hybrid DFT (HSE06) predicts that an O–Fe defect pair ($\mathrm{O_{N}}$–$\mathrm{Fe_{Ga}}$) in α-GaN (charge 0, spin 2, about Cs symmetry, nucleus: Ga with 4 N at 1.91 to 1.97 Å, 3.18 Å from the atom with the most spin, mean of 2 alike) (remark: the isotropic part lacks core polarization) has a principal value of A(⁶⁹Ga) closest to zero of 4.00 MHz, a ⁶⁹Ga principal hyperfine coupling constant (second largest in magnitude) of 4.95 MHz and a ⁶⁹Ga A-tensor eigenvalue of largest magnitude of 6.37 MHz.
HSE06 on r2SCAN geometries predicts that manganese-doped 4H-SiC (P6_3mc) with [Mn_Si] = 7.6×10²⁰ cm⁻³ (1.56% of that sublattice) (periodic array of neutral dopants, site beside 4 C (quasi-cubic), at the undoped r2SCAN lattice, site symmetry 3m, no spin-orbit coupling) (remark: not checked against measurements; another form is close in energy, and other methods may prefer it) has a spin magnetic moment per dopant atom of 3 Bohr magnetons, a Mn local moment of 3.32 Bohr magnetons and a moment carried by the atoms neighbouring manganese of -0.39 Bohr magnetons.
LAK on r2SCAN geometries gives an O atom (bonded to 3 In and 1 Ga; 3.36 Å from the defect) at an O vacancy holding two H (charge +2; as one H on metal and a hydroxyl; the missing O was bonded to 1 In and 2 Ga; nearest metals Ga at 1.8 Å, Ga at 2.0 Å, In at 2.6 Å, In at 3.3 Å and In at 3.3 Å) in amorphous In-Ga oxide (In:Ga = 2:1) (remark: such values missed their lab check; a learned potential made the glass; includes a lasting rearrangement of the glass) a ¹⁷O QCC (C_Q) of -2.04 MHz.
ωB97M-V/SMD//B3LYP-D4 gives the first transition state in the aqueous cleavage of the Sn-O bond of Sn(CH3)(OH)2-OSn(OH)2CH3 (a cluster model of a tin-oxo resist) by HF2⁻ (3 further explicit waters, etchant at 1 mol/L, a path on which the metal first binds the new group; at this point: Sn-F forms and H transfer) a bond order (Wiberg) of the Sn–O linkage to the departing fragment of 0.32 and an IAO partial charge of the leaving oxygen atom of -0.87 e.
HSE06 on r2SCAN geometries gives a Zn atom (bonded to 4 O; 2.74 Å from the defect) at interstitial H (charge +1; as a hydroxyl; nearest metals Zn at 2.3 Å, Zn at 2.6 Å, In at 2.7 Å, Ga at 2.7 Å and Zn at 2.7 Å) in amorphous InGaZnO4 (cooled at 270 K/ps) (remark: such values missed their lab check; a learned potential made the glass) a ⁶⁷Zn quadrupolar coupling constant C_Q of 23.7 MHz.
LC-ωPBE-D3(BJ)/SMD//B3LYP-D4 gives the process CH$_{3}$C(O)OOH + SiH$_{2}$F(SiH$_{3}$) → CH$_{3}$COOH + SiHF(OH)(SiH$_{3}$) in the aqueous phase (undissociated molecules at 1 mol/L in pure water, no explicit solvent) (remark: checked against only a few measurements) a G(products) − G(reactants) at 25 °C of -443.2 kJ mol⁻¹.
PBE0-D3(BJ) on r2SCAN+rVV10 geometries gives the reaction Si-N + HCl → Si-Cl + H-N of one molecule with one Si-N bond in Si$_{2}$N$_{2}$O (amorphous) (at one 1.73 Å bond picked for a low transition state, with the attacked Si bonded to 1 O and 3 N, and the leaving N to 3 Si at angles of 93° and 156° to the bond) (remark: a learned potential made the glass; the attacked bond doesn't fully break) a calculated zone-center band gap of the reacted supercell of 5.07 eV.
DD-RSH-CAM gives Al-site Y ($\mathrm{Y_{Al}}$) in MgAl$_{2}$O$_{4}$ spinel (Fd$\bar{3}$m) a ZPL position for electron capture by a center of charge +1 of 7.77 eV, a Franck-Condon shift d$_{FC}$ for capture of an electron by a center of charge +1 of 1.52 eV, an average phonon energy for electron capture in charge state +1 of 72 meV, a S (Huang–Rhys, lower bound) for e⁻ capture at q = +1 of 21.1, a classical electron capture barrier for charge state +1 of 6.39 eV and a PL peak position for radiative electron capture by the +1 charge state of 6.24 eV.
harmonic transition-state theory on RPBE//rev-vdW-DF2 predicts that the reaction NiCp(NO)* → Ni(Cp)* + NO* on Ni-terminated δ-Ni2Si(100) (axes b < a < c) precovered with 5.7 CH3 per nm² (1.05 nm² cell) (remark: the layer rearranges into a higher form than its reference, and a lower one may exist; DFT didn't follow the whole path; may be too fast, as any rise to the separated fragments isn't counted) has a log10(reaction probability per collision from the gas) at 300 °C, site blocking by the layer ignored of -13.1.
r2SCAN+rVV10//rev-vdW-DF2 predicts that the splitting of surface-bound Si$_{3}$H$_{8}$ into adsorbed SiH$_{3}$SiHSiH$_{3}$ and one hydrogen adatom on the silicon-terminated (10$\bar{1}$2) face of TaSi$_{2}$ precovered with 15.7 fluorine atoms per square nanometer (1.53 nm² cell) (remark: the same calculation in rev-vdW-DF2 missed its lab check on clean surfaces' barriers; the layer has a lower arrangement that the search missed; the surface itself rearranges; counts from the reactant's rearranged layer; the top may be too high, as its layer is in a higher form than the reactant's; the search may have missed a lower arrangement of the layer; may include a further rebuilding of the surface) has a transition-state energy referenced to the vapor-phase reactant of 0.65 eV.
DD-PBE0 on HSE06 geometries predicts that a Nb–Ba defect pair ($\mathrm{Nb_{Hf}}$–$\mathrm{Ba_{Hf}}$) in monoclinic HfO$_{2}$ (P2$_{1}$/c) (charge 0, spin 1/2, about C1 symmetry, nucleus: Hf with 7 O at 2.03 to 2.22 Å, 2.17 Å from the atom with the most spin) (remark: this charge is never the stable one; the isotropic part lacks core polarization) has an A$_{iso}$(¹⁷⁷Hf) of -9.45 MHz and a ¹⁷⁷Hf anisotropic hyperfine parameter b (A∥ = a + 2b) of -0.52 MHz.
PBEsol on r2SCAN geometries predicts that the tungsten recoil atom in WS$_{2}$ (2H polytype, bonded to 6 S, 150-atom cell at 0 K, at r2SCAN+rVV10's lattice, kicked about 3° off the line of one of its bonds, towards that neighbour, 3° from pointing at a bonded neighbour, 130° from the c axis, on a line that passes 0.1 Å from the S atom 2.4 Å ahead, one trajectory after a recoil of 27.1 eV) (remark: not checked against measurements) has an excess potential energy ΔE$_{pot}$ over the pristine lattice at the trajectory's highest-energy snapshot of 20.46 eV.
HSE06 ΔSCF on r2SCAN+rVV10 geometries predicts that a C atom (in C3H8AlO2; bonded to H, O and 2 C) of the adsorbed product of the step O-AlMe(OiPr)* + H2O → O-Al(OH)(OiPr)* + CH4 (earlier: AlMe2(OiPr) monomer binds at O-H and loses Me as CH4) on hydroxylated α-Al$_{2}$O$_{3}$(0001) surface with 15.3 bridging OH groups per nm² (coverage 0.73 per nm²) (remark: not checked against measurements; the product may have lower forms) has a C 1s XPS chemical shift vs. C bonded to H, O and 2 C in gaseous dimethylaluminium isopropoxide of -1.61 eV.
r2SCAN+rVV10 gives cleavage along the (0001) plane of Bi$_{2}$Te$_{3}$ (R$\bar{3}$m) (tetradymite structure, cut between atomic planes 2.97 Å apart, with Te outermost on both sides) a cohesive stress at a rigid separation of 0.15 Å of 0.46 GPa, a cohesive stress at a rigid separation of 0.3 Å of 0.80 GPa, a cohesive stress at a rigid separation of 0.45 Å of 1.01 GPa, a cohesive stress at a rigid separation of 0.6 Å of 1.13 GPa, a cohesive stress at a rigid separation of 0.8 Å of 1.20 GPa and a cohesive stress at a rigid separation of 0.88 Å of 1.21 GPa.
RPBE on r2SCAN+rVV10 geometries predicts that one V atom on free-standing monolayer 1H-MoTe2 with one Mo vacancy (remark: not checked against measurements; leaving the opening costs more) has a through-sheet diffusion barrier from the deepest site of 6.27 eV.
ωB97X-D3(BJ) gives the gas-phase protolysis Nb((CH3)3CN)(N(CH3)2)3 + CH3CH(CH3)OH → Nb(CH3CH(CH3)O)((CH3)3CN)(N(CH3)2)2 + HN(CH3)2 a distance between the newly bonded Nb and O atoms in the first product of 1.92 Å, a Mayer bond order of the first product's new niobium–oxygen bond of 0.87, a Hirshfeld stockholder charge on the first product's niobium atom of 0.80 e, a H-N bond length in the second product (bond formed by the reaction) of 1.01 Å and a Mayer bond order between the newly bonded H and N atoms in the second product of 0.98.
HSE06 ΔSCF on r2SCAN geometries gives a Zn atom (with a share of the trapped electrons; neighbours O at 1.96 and 2.02 Å; H at 1.76 Å; nearest metal Zn at 2.51 Å; 1.71 Å from the defect) at an O vacancy with one H 2.7 Å away (charge -1; as H on metal; the missing O was bonded to 4 Zn; the metals nearest to the vacant site are Zn at 1.6 Å, Zn at 1.7 Å, Zn at 1.7 Å, Zn at 2.8 Å and Zn at 3.1 Å) in amorphous In-Zn-O with In:Zn = 1:5 (remark: not checked against measurements; a learned potential made the glass; metals trap two of the electrons, and in HSE06 such forms are almost never as stable as charge +1; without the cell's charged background, about 0.2 eV higher per unit of positive charge) a Zn 2p core-level binding energy shift relative to the Zn average in the defect-free film of 0.43 eV.
r2SCAN on r2SCAN+rVV10 geometries predicts that the reaction Si-H + H2S → Si-SH + H2 of one molecule with one Si-H bond in amorphous Si$_{40}$C$_{44}$H$_{60}$ (SiC:H, [H] = 42 at.%) (at one 1.51 Å bond picked as typical, with the attacked Si bonded to 1 H and 3 C, and the leaving H to 1 Si) (remark: barely checked against measurements; the glass is a bond-switching model; probably about 0.2 eV too low, to judge by coupled cluster on molecules) has a TS energy (relative to the isolated molecule and bare glass) of 2.99 eV and a transition-state energy above the molecule's lowest state beside the bond of 2.52 eV.
r2SCAN+rVV10//rev-vdW-DF2 predicts that Ti(N(CH3)2)2Cl2 adsorbed on Al-terminated Al3Ti(110) precovered with 8.6 C per nm² (1.4 nm² cell) (remark: the same calculation in rev-vdW-DF2 missed its lab check on clean surfaces; the surface itself rearranges; the layer rearranges into a lower form than its reference; it may split as it lands; the layer has a lower arrangement that the search missed; may include a further rebuilding of the surface) has an adsorption energy E$_{ads}$ (negative = bound) of -4.04 eV and an adsorption energy difference from the bare surface (positive if weaker) of -1.74 eV.
HSE06 on r2SCAN geometries predicts that MgZnO$_{2}$(Pmc21):Zr_Mg 6.25%, 1.3×10²¹ cm⁻³ (ordered alloy, periodic array of neutral dopants, at the undoped r2SCAN lattice, no spin-orbit coupling) (remark: not checked against measurements) has a mean energy of the second-lowest Zr d level in the conduction band above the valence band edge of 7.05 eV, a bottom of the second Zr d level from the bottom in the conduction band, referenced to the valence band maximum of 6.85 eV, a highest energy of the second Zr d-like level from the bottom in the conduction band above the top of the valence band of 7.51 eV, a second-lowest CB Zr d level occupation of 0.0 % and a Zr site projection of the second Zr d-derived level from the bottom of those in the conduction band of 45 %.
hybrid DFT (HSE06) gives a S–Bi defect pair ($\mathrm{S_{Si}}$–$\mathrm{Bi_{Si}}$) in diamond cubic Si (in its lowest form at each charge) (remark: a charge isn't stable at this strain) a charge transition level ε(+1/0) relative to the VBM at +2% biaxial strain in the (001) plane, most favorable defect orientation of 0.802 eV.
r2SCAN+rVV10 gives a surface Ta atom (bonded to 10 Ta, and to 2 Cl of the adsorbate; 0.1 Å above the adsorbate-free surface's top heavy atom) beside the adsorbed product of the step WCl5 → WCl4* + Cl* on clean Ta(110) (coverage 0.81 per nm²) (remark: the product may have lower forms) a length of the shortest tantalum–tantalum bond of 2.79 Å, an upper end of the Ta–Ta bond-length range of 3.41 Å, a length of the shortest tantalum–chlorine bond to the adsorbate of 2.57 Å and a maximum bond length r$_{max}$(Ta–Cl_ads) of 2.71 Å.
PBEsol on HSE06 geometries predicts that Ni on Zn's site in wurtzite ZnO (P63mc) (charge 0, spin 1, about Cs symmetry, nucleus: Ni with 4 O at 1.96 to 1.99 Å, part of the defect and with the most spin) (remark: transition-metal guests' couplings missed their lab check; the orbital term is left out, and may be large) has a ⁶¹Ni anisotropic hyperfine coupling (A$_{∥}$ − A$_{iso}$)/2 of 9.01 MHz.
DD-PBE0 on HSE06 geometries gives Al-site Tc ($\mathrm{Tc_{Al}}$) in 2H-AlN (charge +1, spin 1/2, about Cs symmetry, nucleus: Al with 4 N at 1.87 to 1.92 Å, 2.97 Å from the atom with the most spin, mean of 2 alike) (remark: the isotropic part lacks core polarization) a ²⁷Al isotropic hyperfine coupling constant of 6.78 MHz and an axial part b of the aluminum-27 hyperfine interaction (A∥ = A$_{iso}$ + 2b) of 0.89 MHz.